Calculated properties

| formula | space group | method | formation energy per atom [eV atom⁻¹] |
|---|---|---|---|
| IrTe3 | R-3c | DFT-r2SCAN | -0.21 |
| SrBi2Al2O7 | I4/mmm | r²SCANh | -2.40 |
| SrCdBiH | R-3m | r²SCANh | -0.51 |
| CaCd(SeO3)2 | P21/c | DFT-r2SCAN | -1.52 |
| LaSnSb4 | P21/m | DFT-r2SCAN | -0.50 |
| Li5MoAs3 | P-1 | DFT-r2SCAN | -0.64 |
| Rb2BeP2 | Cmc21 | DFT-r2SCAN | -0.52 |
| RbLiS | P213 | DFT-r2SCAN | -1.34 |
| CdIr3Sb3S5 | R3 | r²SCAN+rVV10 | -0.33 |
| SmAsTe | Pnma | DFT-r2SCAN | -1.41 |
| Lu2ThO4F2 | P-3m1 | DFT-r2SCAN | -4.12 |
| K3BiSe3 | R3m | DFT-PBE | -0.89 |